{"compound": "rhombohedral GaAlB2N4", "space_group": "R3m", "system": "-1% isotropic strain within the (0001) plane", "method": "DFT (LDA)", "calculated energy band gap [eV]": 2.54}